DFT results

| Formula | Case | Method | d$_{min}$(Rh–S), q = +2 [angstrom] | Displacement of Rh from the lattice site in charge state +2 [angstrom] | d$_{min}$(Rh–S), q = +1 [angstrom] | Displacement of Rh from the lattice site in charge state +1 [angstrom] | d$_{min}$(Rh–S), q = 0 [angstrom] | Displacement of Rh from the lattice site in charge state 0 [angstrom] |
|---|---|---|---|---|---|---|---|---|
| sphalerite (ZnS) | Rh$_\text{Zn}$ defect | DD-RSH-CAM | 2.23 | 0.08 | 2.27 | 0.03 | 2.37 | 0.02 |